First-principles data

Crystal	Symmetry	System	Theory	Remark	Harmonic average of the effective mass of holes over crystal directions [mₑ]
CH4	I-43m	at 0.5 GPa	non-SCC DFTB+LJ (tight binding)	doubtful	9.075